First-principles data

When rutile-phase TiO2 containing 1 Ga and 1 Sb in place of Ti atoms per 16 formula units (lowest-energy ordering among those sampled, stress-free cell, SG Fmm2) is calculated with r2SCAN+rVV10 (remark: not checked against measurements), the largest deviation of O from its ideal lattice site is 0.03 Å.
When a coherent, periodic (001) multilayer of perovskite-phase BaTiO3 and CaTiO3 (1 and 1 cation planes in turn, stress-free, space group Pmm2) is calculated with r2SCAN+rVV10 (remark: not checked against measurements), the largest deviation of O from its ideal lattice site is 0.12 Å.
When perovskite-phase SrZrO3 with 2 tantalum substituted for zirconium and 1 strontium vacancy for every 8 formula units (lowest-energy config. found, stress σ = 0, s.g. P1) is calculated with r2SCAN+rVV10 (remark: not checked against measurements), the largest deviation of O from its ideal lattice site is 0.49 Å.
When anatase TiO2 co-doped with 1 Mg and 2 Sb on Ti sites per 16 formula units (lowest-energy config. found, stress σ = 0, s.g. C2) is calculated with r2SCAN+rVV10 (remark: not checked against measurements), the largest deviation of O from its ideal lattice site is 0.11 Å.
When RP-phase Sr4Ti3O10 with 2 Sn_Ti per 2 f.u. (lowest arrangement found, stress-free, space group Cmce) is calculated with r2SCAN+rVV10 (remark: not checked against measurements; the Ruddlesden-Popper cell can't hold tilts that may lower it; functionals give different space groups), the largest deviation of O from its ideal lattice site is 0.48 Å.